* MgCaBaSe$_{3}$ (Cmcm): r²SCAN+rVV10 (remark: elastically unstable) elastic stiffness C11 85.1 GPa, elastic stiffness C12 29.6 GPa, elastic stiffness C13 20.9 GPa, elastic stiffness C22 65.7 GPa, elastic stiffness C23 14.3 GPa, elastic stiffness C33 59.8 GPa
* LaAgGe2S6 (C2/c): r2SCAN EFG V$_{zz}$ (Ge) -4.52 ×10²¹ V/m², Ge-site field-gradient asymmetry parameter 0.36, magnitude of the Ge quadrupole coupling constant 21.4 MHz, highest-frequency Ge NQR line 3.53 MHz